Computed values

formula	case	theory	electron affinity [eV]
chalcopyrite silver indium diselenide(110) slab	13.1 Å film	MS2	4.65